Calculated properties

Within PBE0-D3(BJ)//ωB97X-D3(BJ), the gas-phase dissociative ionization e⁻ + CoCp(SMe2) → Co(SMe2) + Cp⁺ + 2 e⁻ (remark: not checked against measurements; a ground state's spin is unsure) is found to have a thermochemical threshold Eth(0 K) of 11.91 eV.

the capture of a free electron by vapor-phase SbCl2(NiPr2) with dissociation to SbCl2⁻ + NiPr2 was studied in PBE0-D3(BJ)//ωB97X-D3(BJ) (remark: not checked against measurements; a ground state's spin is unsure), where its thermochemical threshold Eth(0 K) equals 0.52 eV.

Within r²SCAN-D4//ωB97X-D3(BJ), the gas-phase dissociative ionization e⁻ + WOCl4(thf) → WOCl3(thf)⁺ + Cl + 2 e⁻ (thf: tetrahydrofuran) (remark: not checked against measurements) is found to have a thermochemical threshold Eth(0 K) of 9.97 eV.

Within ωB97M-V//ωB97X-D3(BJ), the gas-phase dissociative ionization e⁻ + VH(OEt)3 → VH(OEt)2 + OEt⁺ (rearranged) + 2 e⁻ (remark: not checked against measurements) is found to have a thermochemical threshold Eth(0 K) of 9.47 eV.

Within PBE0-D3(BJ)//ωB97X-D3(BJ), the formation of [SbCl2]⁻ together with rearranged [NiPr2]⁺ by electron impact on SbCl2(NiPr2)(g) (remark: not checked against measurements; a ground state's spin is unsure) is found to have a thermochemical threshold Eth(0 K) of 5.16 eV.

Within ωB97M-V//ωB97X-D3(BJ), the gas-phase dissociative ionization e⁻ + SbH(NEtMe)2 → SbH(NEtMe)⁺ + NEtMe + 2 e⁻ (remark: not checked against measurements) is found to have a thermochemical threshold Eth(0 K) of 8.80 eV.

Within B2GP-PLYP-D3(BJ)//ωB97X-D3(BJ), the gas-phase dissociative ionization e⁻ + VHEt3 → VEt3⁺ (rearranged) + H + 2 e⁻ (remark: not checked against measurements; spin-contaminated) is found to have a thermochemical threshold Eth(0 K) of 8.37 eV.

Within CCSD(T)//ωB97X-D3(BJ), the gas-phase dissociative electron attachment e⁻ + Si(OH)(OEt)2 → Si(OH)(OEt) + OEt⁻ (remark: not checked against measurements) is found to have a thermochemical threshold Eth(0 K) of 1.18 eV.

electron ionization of gaseous TiF4(C2H4) with neutral loss of TiF4 to leave C2H4⁺ and 2 free electrons was studied in CCSD(T)//ωB97X-D3(BJ) (remark: not checked against measurements; some of this molecule's thresholds have a large triples correction), where its thermochemical threshold Eth(0 K) equals 10.63 eV.

the gas-phase dissociative ionization e⁻ + AsMe2(OtBu) → AsMe2⁺ + OtBu + 2 e⁻ was studied in CCSD(T)//ωB97X-D3(BJ) (remark: not checked against measurements), where its thermochemical threshold Eth(0 K) equals 11.10 eV.

Within r²SCAN-D4//ωB97X-D3(BJ), the gas-phase dissociative ionization e⁻ + GeMe3(dmp) → GeMe3 + dmp⁺ (rearranged) + 2 e⁻ (dmp: 3-dimethylaminopropyl) (remark: not checked against measurements) is found to have a thermochemical threshold Eth(0 K) of 8.16 eV.

the gas-phase dissociative electron attachment e⁻ + S(OEt)2 → S(OEt) + OEt⁻ was studied in ωB97M-V//ωB97X-D3(BJ) (remark: not checked against measurements), where its thermochemical threshold Eth(0 K) equals 1.13 eV.

Within CCSD(T)//ωB97X-D3(BJ), the gas-phase dissociative ionization e⁻ + AlMe2(OCH2CF3) → AlMe(OCH2CF3)⁺ (rearranged) + CH3 + 2 e⁻ (remark: not checked against measurements) is found to have a thermochemical threshold Eth(0 K) of 9.65 eV.

the gas-phase dissociative electron attachment e⁻ + GaH2(hmds) → GaH(hmds) + H⁻ (hmds: bis(trimethylsilyl)amido) was studied in B2GP-PLYP-D3(BJ)//ωB97X-D3(BJ) (remark: not checked against measurements), where its thermochemical threshold Eth(0 K) equals 2.80 eV.

Within B2GP-PLYP-D3(BJ)//ωB97X-D3(BJ), the gas-phase ion-pair formation e⁻ + TaCl3(NMe2) → TaCl3⁻ + NMe2⁺ (rearranged) + e⁻ (remark: not checked against measurements; a ground state's spin is unsure) is found to have a thermochemical threshold Eth(0 K) of 8.44 eV.

Within r²SCAN-D4//ωB97X-D3(BJ), the gas-phase ion-pair formation e⁻ + Ti(vinyl)(NMe2)3 → Ti(vinyl)(NMe2)2⁺ + NMe2⁻ + e⁻ (remark: not checked against measurements) is found to have a thermochemical threshold Eth(0 K) of 8.54 eV.